## Y5AsSe4 in #71
r²SCAN+rVV10 results
remark: 98% if the elements aren't told apart
share of the equilibrium shape on its main form of face: 66 %

## Mn4Rh2As3 in #38
DFT (r2SCAN) results
remark: 75% if the elements aren't told apart
share of the equilibrium shape on its main form of face: 38 %

## Cu2HgSnTe2Se2 in #5
r²SCAN+rVV10 results
remark: 29% if the elements aren't told apart
share of the equilibrium shape on its main form of face: 18 %

## Hg4CdSe5 in #119
DFT-PBEsol results
remark: 68% if the elements aren't told apart
share of the equilibrium shape on its main form of face: 34 %

## AgCu3Ga4Te8 in #1
r²SCAN+rVV10 results
share of the equilibrium shape on its main form of face: 16 %
sphericity of the equilibrium shape: 0.92

## ZrMoAl in #38
DFT (r2SCAN) results
remark: 38% if the elements aren't told apart
share of the equilibrium shape on its main form of face: 25 %

## YRh3In2 in #164
DFT (r2SCAN) results
remark: 94% if the elements aren't told apart
share of the equilibrium shape on its main form of face: 49 %

## Sc4TiN5 in #71
DFT (r2SCAN) results
remark: 100% if the elements aren't told apart
share of the equilibrium shape on its main form of face: 67 %